Simulation summary

crystal; case; theory; remark; result
α-Al2O3 (0001) (hydroxylated, bridging OH: 15.3 nm⁻²); "C atom (bonded to 2 H and 2 C; one of 2 alike) of intact adsorbed Mg(EtCp)2, surface coverage 0.73 nm⁻²"; HSE06 ΔSCF on r2SCAN+rVV10 geometries; "not checked against measurements; partly dissociated, with a bond stretched by over 18%"; core-level C 1s binding-energy shift (relative to C bonded to 2 H and 2 C in gaseous Mg(EtCp)2) -2.40 eV
SiO2(101) (α-cristobalite, single SiOH: 4.9 nm⁻²); "C atom (in C10H24N3O3W; bonded to 3 H and N) of the adsorbed product of the step O-W(NtBu)2(NMe2)* + O3 → O-W(NtBu)2(NMeCH2-OOOH)* (earlier: W(NtBu)2(NMe2)2 binds at O-H and loses NMe2 as HNMe2), surface coverage 0.61 nm⁻²"; PBEsol ΔSCF on r2SCAN+rVV10 geometries; "not checked against measurements; the product may have lower forms"; core-level C 1s binding-energy shift relative to C bonded to 3 H and N in gaseous W(NtBu)2(NMe2)2 0.34 eV
clean m-HfO2(001); "C atom (bonded to 3 H and C; one of 2 alike) of intact adsorbed acetylacetone (enol), surface coverage 0.95 nm⁻²"; HSE06 ΔSCF on r2SCAN+rVV10 geometries; "not checked against measurements; the surface is metastable, as it has a lower form; at best metastable, as a reacted form is lower; a bond of the surface opens"; core-level shift of C 1s with respect to the C bonded to 3 H and C in gaseous acetylacetone, averaged over 2 such atoms -0.99 eV
hydroxylated monoclinic ZrO2(-111), with 4.5 bridging OH per nm²; "C atom (bonded to 3 H and C; C-C 1.53 Å; one of 2 alike) of intact adsorbed GaEt3, coverage 0.75 per nm²"; PBEsol ΔSCF on r2SCAN+rVV10 geometries; "not checked against measurements; a bond of the surface opens"; BE(C 1s) − BE(C 1s of C bonded to 3 H and C in gaseous GaEt3) -1.30 eV
NH2/NH-terminated β-Si3N4(0001) with 6.0 NH2 nm⁻² and 6.0 NH nm⁻²; "C atom (in a molecule with no bond to the surface; bonded to 2 H and 2 C) of intact adsorbed EtCOOH, surface coverage 0.67 nm⁻²"; r2SCAN ΔSCF on r2SCAN+rVV10 geometries; not checked against measurements; "core-level C 1s binding-energy shift (relative to C bonded to 2 H and 2 C in gaseous EtCOOH) -1.86 eV; initial-state part of the C 1s shift (relative to C bonded to 2 H and 2 C in gaseous EtCOOH) -0.93 eV; final-state (screening) part of the C 1s shift (relative to C bonded to 2 H and 2 C in gaseous EtCOOH) -0.93 eV"